Calculated properties

Q: What does HSE06 ΔSCF on r²SCAN+rVV10 geometries give for a surface Hf atom (bonded to 4 O, and to F of the adsorbate; 0.6 Å below the adsorbate-free surface's top heavy atom) beside reacted MoF6 (split into F4Mo (on Hf and O) and 2 × F (on Hf)) on pristine (001) facet of m-HfO2 (areal coverage of 0.95 per square nanometer) (remark: its lab check passed, but had no case like this; the surface is metastable, as it has a lower form; its calibration, in a metal, may not carry over; other products may be lower; less sure for a transition metal in a compound)?
A: The Hf 4f7/2 binding energy (referenced to the vacuum level of the adsorbate-free surface, calibrated to one measured line) is 22.23 eV.